PBEsol run on TaNbMnB4 (space group Imm2), Ti substituting for Ta, sublattice concentration 1/5 finished: N(E) within ~0.4 eV of EF = 0.345 states/eV per atom, DOS spin polarization near EF = 8.94 %, total spin moment ms of the cell = 10.54 μ_B, largest local spin magnetic moment μ_spin = 2.014 μ_B
PBEsol run on CoCu2Al4 (space group R-3m), neutral O in an interstitial position, 28 atoms/cell finished: N(E) within ~0.4 eV of EF = 0.469 states/eV per atom, DOS spin polarization near EF = -12.65 %, total spin moment ms of the cell = 2.169 μ_B, largest local spin magnetic moment μ_spin = 0.590 μ_B
HISS run on Cr5Ge3C (space group P63/mcm) finished: N(E) within ~0.4 eV of EF = 0.192 states/eV per atom, DOS spin polarization near EF = 38.58 %, largest local spin magnetic moment μ_spin = 3.717 μ_B
r2SCAN run on MgZnScAs2 (space group P3m1) finished: N(E) within ~0.4 eV of EF = 0.439 states/eV per atom
HSE06 run on KLaFe2O6 (space group P4/mmm), neutral La vacancy, 40-atom cell finished: N(E) within ~0.4 eV of EF = 0.166 states/eV per atom, DOS spin polarization near EF = 27.82 %, largest local spin magnetic moment μ_spin = 3.490 μ_B
OFR2 run on YZrB4 (space group P6/mmm), neutral B vacancy, 24 atoms/cell finished: N(E) within ~0.4 eV of EF = 0.287 states/eV per atom
HSE06 run on NiAs-type IrSn (space group P63/mmc), Ca substituting for Sn, 6.25% Ca finished: N(E) within ~0.4 eV of EF = 0.316 states/eV per atom
LDA run on Ti2MoC2Si (space group P63mc), neutral antisite Si on the C sublattice (next to 3 Mo and 3 Ti), 48 atoms/cell finished: N(E) within ~0.4 eV of EF = 0.342 states/eV per atom
LDA run on Sc2Rh4ZnGe (space group C2/m) (remark: doubtful: the average over energy may be far from the value at the Fermi level itself, and can even change the other way) finished: N(E) within ~0.4 eV of EF = 0.270 states/eV per atom
r2SCAN run on Rh3Bi2S2 (space group I213), neutral Bi self-interstitial, 28 atoms/cell finished: N(E) within ~0.4 eV of EF = 0.469 states/eV per atom
r2SCAN run on CaMg2Ag4 (space group I4/mmm) finished: N(E) within ~0.4 eV of EF = 0.345 states/eV per atom
r²SCAN+SOC run on Ba4SrIn6 (space group P-6m2), Al substituting for In (10-fold site), sublattice concentration 1/18 finished: N(E) within ~0.4 eV of EF = 0.644 states/eV per atom
HSE06 run on SrIr2B2 (space group Fddd), Ga substituting for B, sublattice concentration 1/12 finished: N(E) within ~0.4 eV of EF = 0.128 states/eV per atom
AM05 run on Pd3S8 (space group R-3) finished: N(E) within ~0.4 eV of EF = 0.479 states/eV per atom
LDA run on ZrWN2 (space group P-6) finished: N(E) within ~0.4 eV of EF = 0.175 states/eV per atom
HSEsol run on SrAgCu2Sb2 (space group P-3m1), K substituting for Sr, sublattice concentration 1/4 finished: N(E) within ~0.4 eV of EF = 0.304 states/eV per atom